{"compound": "Si₂Ge₃", "space_group": "C2/m", "method": "GFN1-xTB (tight binding)", "atomic volume [Å³/atom]": 23.4}
{"compound": "Rb₂KTlCl₄", "space_group": "P2/m", "method": "HSE06", "atomic volume [Å³/atom]": 35.1}
{"compound": "CaGaPO", "space_group": "P3m1", "method": "mBEEF", "atomic volume [Å³/atom]": 18.1}
{"compound": "CsKLiBi", "space_group": "R3m", "method": "SCAN+rVV10", "atomic volume [Å³/atom]": 42.0}